cubic Ni(111)/orthorhombic ThS2(001) interface by r2SCAN+rVV10 => shortest distance across 2.27 Å, interface dipole 0.924 eV